formula & space group & system & lab value & functional & remark & result \\
\hline
HfZrNiP & P21/m & (010) surface, 3.6 Å film & - & PBEsol & doubtful: it includes the strain energy of another functional's geometry & surface energy per unit area 2.32 J/m2 \\
Pd2Pt4Ge3 & Amm2 & - & - & PBEsol & doubtful: it includes the strain energy of another functional's geometry & mixing energy relative to Pt$_2$Ge and Pd$_2$Ge in the P$\bar{6}$2m structure -31.43 meV/atom \\
SnSiC$_2$ & P3m1 & Bi$_\text{Sn}$ defect (site 3 of 3), 16.7% Bi & - & PBE & - & M$_{tot}$ per cell 1 μB; highest spin magnetic moment among all atomic sites 0.240 μB \\
CdHgSSe & R3m & (11$\bar{2}$0) slab, 6.4 Å film & - & LDA & - & valence band maximum below the vacuum level 5.78 eV \\
SnGe$_4$Si & P3m1 & (11$\bar{2}$0) slab, 6.2 Å film, hydrogen-capped & - & rev-vdW-DF2 & - & EA 3.76 eV \\
Pt$_4$SSe$_3$Te$_4$ & P3m1 & neutral Se$_\text{i}$ defect, 36-atom cell, from the pure elements & - & PBE+D3(BJ) & - & defect formation energy 2.34 eV \\
In$_2$GaAlN$_4$ & Pm & neutral Al$_\text{i}$ defect, 32-atom cell & - & AM05 & - & theoretical largest gap near E$_F$ 0.781 eV; theoretical E$_{LUMO}$ − E$_{HOMO}$ 0.000 eV \\
defect chalcopyrite mercury gallium selenide & - & - & band gap 1.95 eV (single crystal, photoelectric measurements) & HSE06@PBE & - & theoretical largest gap near E$_F$ 1.759 eV; theoretical E$_{LUMO}$ − E$_{HOMO}$ 1.759 eV \\
SrCo$_2$As$_2$ & I4/mmm & - & - & optB88-vdW & doubtful: it includes the strain energy of another functional's geometry & enthalpy of formation -0.61 eV/atom \\
AlN & F-43m & Se substituting for N, 1 in 27 & - & PBE & - & energy of substitution 4.87 eV \\
rhombohedral arsenic & - & isolated sheet, 1 layer & - & rev-vdW-DF2 & - & ⟨d$_{NN}$⟩ 2.505 Å; z$_{max}$ − z$_{min}$ of the atomic positions 1.406 Å; unit-cell edge length a 3.590 Å \\
Ba3SrSn4O12 & Pmm2 & - & - & PBEsol & doubtful & direction-averaged hole mass m$_h$ (harmonic mean) 1.103 mₑ \\
WMo7N8 & Pmm2 & - & - & r2SCAN & - & average DOS within approximately ±0.4 eV of the Fermi level 0.380 states/eV per atom \\
L11 NiCu & - & (11$\bar{2}$0) slab, 6.2 Å film & - & RPBE & doubtful & spin polarization near E$_F$ -53.16 %; highest spin magnetic moment among all atomic sites 0.547 μB \\
CsHgSb & P63/mmc & Ge substituting for Sb, 1 in 8 & - & WC & doubtful: the moment doesn't fit the electron count, so bands are partly filled on this k-mesh & M$_{tot}$ per cell 0.839 μB; highest spin magnetic moment among all atomic sites 0.456 μB \\
AuCuSn2 & Pnnm & - & - & PBEsol & without LO-TO splitting & maximum zone-center phonon frequency (no LO-TO splitting) 216 cm-1 \\